{"compound": "substitutionally Te-doped InAlP2 (P-4m2, 6.25% of P sites, 1.4×10²¹ cm⁻³)", "system": "ordered alloy, neutral dopants in a periodic supercell, undoped r2SCAN lattice parameters, without SOC", "method": "TASK on r2SCAN geometries", "remark": "not checked against measurements", "conduction valley energy at k = 0.21·Z (from Γ) relative to the CBM in the undoped host [eV]": 0.108, "conduction valley energy at R relative to the CB edge, undoped host [eV]": 0.102}